Calculated properties

LDA run on InGaAl2N4 (space group P-42m), neutral In vacancy, 32-atom cell, from the pure elements (remark: doubtful: it includes the strain energy of another functional's geometry) finished: formation energy = 6.66 eV
r2SCAN run on tungsten molybdenum sulfide W₂MoS₆, Bi substitutional on W (site 1 of 2) in a sheet, dopant: Bi, 25% (remark: doubtful) finished: net spin moment of the cell = 0.500 μB, largest spin moment on one atom = 0.200 μB